Calculations on a Zn atom (with a share of the trapped electrons; neighbours O at 2.06, 2.10 and 2.24 Å; nearest metal Zn at 2.57 Å; 1.67 Å from the defect) at an O vacancy (charge 0; the missing O was bonded to 1 In and 2 Zn; nearest metals Zn at 1.7 Å, Zn at 1.7 Å, In at 2.5 Å, Ga at 3.6 Å and Zn at 3.6 Å) in amorphous InGaZnO<sub>4</sub> cooled from the melt at 270 K/ps with LAK ΔSCF on r2SCAN geometries (remark: not checked against measurements; a learned potential made the glass) yield a core-level Zn 2p binding-energy shift (relative to its element's mean in the defect-free film) of 0.00 eV.